Relaxed structures from a DFT study of Lu on Hf's site next to a vacancy of O in HfO2 (P21/c)

They can include metastable forms and reference structures, such as a clean host or a free molecule. Learned potentials proposed many of the starting structures, and made any amorphous part.

A periodic cell (Hf47LuO95, charge -1), relaxed in HSE06:
143
Lattice="-4.2489 10.3633 -5.2169 4.2489 10.3633 5.2169 11.0918 -5.1816 -5.2374" pbc="T T T"
Lu 7.802 5.324 -8.941
O 6.138 6.533 -7.916
O 6.593 3.784 -7.714
O 6.671 9.031 -7.736
O 8.47 0.85 -7.033
O 3.355 6.047 -7.034
O 8.522 6.042 -6.987
O 8.481 11.238 -7.044
Hf 5.094 4.971 -6.768
Hf 5.09 10.132 -6.761
Hf 7.303 2.367 -6.331
Hf 2.183 7.547 -6.302
Hf 7.313 7.527 -6.334
O 9.035 3.443 -6.054
O 9.019 -1.718 -6.039
O 3.909 3.461 -6.032
O 3.905 8.642 -6.028
O 9.026 8.644 -6.04
O -1.245 8.696 -5.948
O 10.824 -3.895 -5.405
O 10.854 11.599 -5.353
O 5.742 1.254 -5.35
O 10.851 1.255 -5.349
O 0.646 6.413 -5.347
O 5.739 6.43 -5.329
O 10.873 6.45 -5.337
O 0.639 11.63 -5.346
O 5.729 11.614 -5.347
O 6.226 3.924 -5.117
O 1.09 9.107 -5.094
O 6.219 9.103 -5.124
O -2.141 12.142 -4.454
O 8.048 1.72 -4.425
O 2.938 6.905 -4.419
O 8.042 6.91 -4.418
O 2.934 12.085 -4.425
O 8.04 12.072 -4.438
Hf 9.768 2.804 -4.151
Hf 9.766 7.982 -4.153
Hf 9.754 13.166 -4.155
Hf 9.792 -2.408 -4.148
Hf 4.654 2.812 -4.149
Hf 4.654 7.99 -4.147
Hf -0.503 8.054 -4.076
Hf -0.461 13.177 -4.149
Hf 4.65 13.169 -4.144
Hf 6.883 0.211 -3.704
Hf 11.988 0.212 -3.715
Hf 1.75 5.405 -3.706
Hf 6.872 5.398 -3.71
Hf 11.989 5.399 -3.715
Hf 1.749 10.587 -3.699
Hf 6.871 10.571 -3.713
Hf 11.986 10.575 -3.715
Hf 6.871 15.762 -3.708
O 8.597 -0.885 -3.426
O 3.48 4.319 -3.432
O 8.593 4.314 -3.434
O 3.473 9.495 -3.421
O 8.588 9.487 -3.426
O 3.478 14.678 -3.423
O 8.575 14.672 -3.433
O 10.413 11.666 -2.751
O 5.311 1.334 -2.736
O 10.418 1.332 -2.743
O 0.187 6.524 -2.722
O 5.311 6.523 -2.73
O 10.414 6.511 -2.738
O 0.211 11.718 -2.722
O 5.308 11.697 -2.737
O 5.3 16.882 -2.737
O 5.781 -1.334 -2.493
O 5.789 3.849 -2.512
O 10.892 3.845 -2.515
O 0.672 3.853 -2.502
O 0.664 9.025 -2.494
O 5.787 9.029 -2.51
O 10.9 9.019 -2.514
O 0.683 14.227 -2.492
O 5.784 14.208 -2.507
O 2.512 0.88 -1.825
O 7.621 0.866 -1.819
O 7.614 6.049 -1.815
O 2.506 6.062 -1.82
O 12.722 6.052 -1.831
O 2.506 11.233 -1.811
O 7.617 11.231 -1.825
O 2.511 16.429 -1.798
Hf 4.216 -0.212 -1.514
Hf -0.894 4.961 -1.522
Hf 4.225 4.975 -1.539
Hf 9.335 4.968 -1.54
Hf -0.894 10.138 -1.515
Hf 4.219 10.148 -1.536
Hf 9.336 10.147 -1.543
Hf -0.895 15.325 -1.524
Hf 4.223 15.33 -1.526
Hf 1.336 2.375 -1.08
Hf 6.444 2.377 -1.102
Hf 11.545 2.372 -1.106
Hf 1.325 7.553 -1.087
Hf 6.441 7.557 -1.094
Hf 11.56 7.556 -1.099
Hf 1.328 12.741 -1.087
Hf 6.446 12.738 -1.098
Hf 1.31 17.931 -1.079
O 3.06 3.485 -0.83
O 8.162 3.458 -0.821
O 13.228 3.477 -0.822
O 3.045 8.645 -0.809
O 8.154 8.648 -0.809
O 3.05 13.824 -0.808
O 4.874 6.444 -0.118
O 9.985 6.438 -0.129
O 4.88 11.617 -0.129
O 0.186 19.404 0.049
O 0.243 3.933 0.109
O 5.372 3.938 0.099
O 10.459 3.925 0.099
O 0.254 9.095 0.125
O 5.357 9.107 0.099
O 10.465 9.106 0.104
O 0.247 14.284 0.115
O 5.362 14.274 0.108
O 2.074 6.9 0.797
O 7.185 6.901 0.792
O 12.296 6.9 0.786
O 2.086 12.077 0.8
O 7.195 12.072 0.785
O 2.045 17.314 0.845
Hf 3.789 7.991 1.079
Hf 8.902 7.989 1.078
Hf 3.796 13.167 1.082
Hf 6.008 5.4 1.524
Hf 6.01 10.578 1.514
O 2.628 4.332 1.798
O 2.613 9.49 1.803
O 7.717 9.471 1.824
O 2.618 14.679 1.796
O 4.444 6.526 2.495
O 4.452 11.692 2.473
O 4.931 9.032 2.704
Hf 3.356 10.147 3.696
